{"compound": "freestanding HfO2 membrane with (111) faces and 5 cation layers, derived from the centrosymmetric Pbcn polymorph", "system": "indexing cell 4.9 Å × 5.7 Å × 5.2 Å, O-to-NH substitution density of 2 per 48 Å² per side", "method": "r2SCAN+rVV10", "remark": "not checked against measurements; it may have no barrier to the lower form; only metastable", "surface stress f_xx (x along the 7.15 Å cell edge, tensile > 0) [N/m]": 2.06, "diagonal component of the surface stress tensor perpendicular to the 7.15 Å lattice vector (tension taken as positive) [N/m]": 1.80, "unsigned shear surface stress along the cell's 7.15 Å side [N/m]": 1.71}